First-principles data

## Ag1 La2 Mg16 in No. 160, Ag/Mg site exchange, charge: 0
DFT (r2SCAN) results
energy to exchange two nearby atoms: -0.55 eV

## tetragonal Mn2Sb in No. 129, Mn/Sb site exchange, charge: 0
DFT (r2SCAN) results
energy to exchange two nearby atoms: 2.44 eV

## La3AlTiS7 in P63, Al and Ti on each other's sites, charge: 0
DFT (r2SCAN) results
energy to exchange two nearby atoms: 1.71 eV

## langasite-type La3Ga5SnO14, Ga/Sn site exchange, charge: 0
DFT (r2SCAN) results
energy to exchange two nearby atoms: 0.63 eV

## tetragonal Ta5Si3, Si/Ta site exchange, charge: 0
DFT (r2SCAN) results
energy to exchange two nearby atoms: 4.45 eV

## Ca4Bi2O9 in P-3c1, Bi and Ca on each other's sites, charge: 0
DFT (r2SCAN) results
energy to exchange two nearby atoms: 1.82 eV

## pyrite-type GeN2 in No. 205, Ge/N site exchange, charge: 0
DFT (r2SCAN) results
remark: ends as another defect, in which an exchanged atom lies far from the site that it was given
energy to exchange two nearby atoms: 8.17 eV

## Ba1 O10 Sc2 Si3 in No. 11, Ba/Sc site exchange, charge: 0
DFT (r2SCAN) results
energy to exchange two nearby atoms: 3.70 eV

## luzonite (Cu3AsS4), As/Cu site exchange, charge: 0
DFT (r2SCAN) results
energy to exchange two nearby atoms: 1.66 eV

## Nb2 O6 Sn1 in No. 15, Nb/Sn site exchange, charge: 0
DFT (r2SCAN) results
energy to exchange two nearby atoms: 3.61 eV

## pyrochlore Y2V2O7, V/Y site exchange, charge: 0
r2SCAN+U results
energy to exchange two nearby atoms: 2.20 eV

## B1 Pt2 Y1 in No. 180, B/Pt site exchange, charge: 0
DFT (r2SCAN) results
remark: ends as another defect, in which an exchanged atom lies far from the site that it was given
energy to exchange two nearby atoms: 3.83 eV

## ordered NiGe0.125Si0.875 in No. 2, Ge/Si site exchange, charge: 0
DFT (r2SCAN) results
energy to exchange two nearby atoms: 0.00 eV

## N6 Nb5 in No. 193, N/Nb site exchange, charge: 0
DFT (r2SCAN) results
remark: ends as another defect, in which an exchanged atom lies far from the site that it was given
energy to exchange two nearby atoms: 6.19 eV

## A15 Mo3Al in Pm-3n, Al and Mo on each other's sites, charge: 0
DFT (r2SCAN) results
energy to exchange two nearby atoms: 2.48 eV

## SrV3O7 in Pnma, Sr and V on each other's sites, charge: 0
r2SCAN+U results
remark: ends as another defect, in which an exchanged atom lies far from the site that it was given
energy to exchange two nearby atoms: 2.13 eV